Computed values

We ran r2SCAN on LaYPt2Si2 in P-6m2 and found that its magnetic moment is 0.00 μ_B/atom.

We ran r²SCAN+rVV10 on Ag5SbSe4Br2 in Amm2 and found that its magnetic moment is 0.00 μ_B/atom.

When defect chalcopyrite HgAl2Te4 is calculated with r²SCAN+rVV10, the magnetic moment is 0.00 μ_B/atom.

We ran r2SCAN on Na2GeS3 in P21/c and found that its magnetic moment is 0.00 μ_B/atom.

We ran r2SCAN on double perovskite Ba2YIrO6 and found that its magnetic moment is 0.20 μ_B/atom.

We ran r2SCAN on Th3Ni3Sb4 in I-43d and found that its magnetic moment is 0.00 μ_B/atom.

When nickel(I) fluoride in Cmmm is calculated with r²SCAN+U, the magnetic moment is 0.00 μ_B/atom.

When Cu2ZnSiTe4 in I-4 is calculated with r2SCAN, the magnetic moment is 0.00 μ_B/atom.

We ran r2SCAN on Tc6RuRh in Amm2 and found that its magnetic moment is 0.00 μ_B/atom.

When Li19Nb3Ru2Te6 in P4mm is calculated with PBEsol, the magnetic moment is 0.00 μ_B/atom.

We ran r2SCAN on L12 TiPd3 and found that its magnetic moment is 0.00 μ_B/atom.

When PtBeSi in C222_1 is calculated with r2SCAN, the magnetic moment is 0.00 μ_B/atom.

When thallium antimony disulfide in R3 is calculated with r2SCAN, the magnetic moment is 0.00 μ_B/atom.

When LiCaSc2C4 in Immm is calculated with r2SCAN, the magnetic moment is 0.00 μ_B/atom.

We ran r2SCAN on H2O in I41md and found that its magnetic moment is 0.00 μ_B/atom.

We ran r2SCAN on RbWSbO6 in Ima2 and found that its magnetic moment is 0.00 μ_B/atom.

We ran r2SCAN on Li2(BF4)(BH4) in I-42d and found that its magnetic moment is 0.00 μ_B/atom.

When mercury dibromide in P4_2/mnm is calculated with r²SCAN+rVV10, the magnetic moment is 0.00 μ_B/atom.

When Na2BaSb4O8 in P-4 is calculated with r2SCAN, the magnetic moment is 0.00 μ_B/atom.

We ran r2SCAN on CaNi2P2 in I4/mmm and found that its magnetic moment is 0.00 μ_B/atom.

We ran HSE06 on Ba4Hf3PoO12 in I4/m and found that its magnetic moment is 0.00 μ_B/atom.

We ran r2SCAN on Ca2IrAl in R3m and found that its magnetic moment is 0.00 μ_B/atom.

We ran r2SCAN on Ni6GaTe2 in I4mm and found that its magnetic moment is 0.00 μ_B/atom.

We ran r²SCAN+rVV10 on Pb2InS2I in P3m1 and found that its magnetic moment is 0.00 μ_B/atom.

When SrSb2S2 in C2/m is calculated with r2SCAN, the magnetic moment is 0.00 μ_B/atom.

When trigonal kalsilite (KAlSiO4) is calculated with r2SCAN, the magnetic moment is 0.00 μ_B/atom.

We ran r²SCAN+rVV10 on Mg2ScTaO6 in R32 and found that its magnetic moment is 0.00 μ_B/atom.

We ran r2SCAN on Ca2RhH7 in Cmmm and found that its magnetic moment is 0.00 μ_B/atom.

When Na5LiAl2F12 in R3 is calculated with r2SCAN, the magnetic moment is 0.00 μ_B/atom.

When CsRb2Ag3Sb2 in R3m is calculated with r²SCAN+rVV10, the magnetic moment is 0.00 μ_B/atom.

When ZrPO3N in C2/m is calculated with r²SCAN+D4, the magnetic moment is 0.00 μ_B/atom.

When PtSbTe in P2_13 is calculated with r²SCAN+rVV10, the magnetic moment is 0.00 μ_B/atom.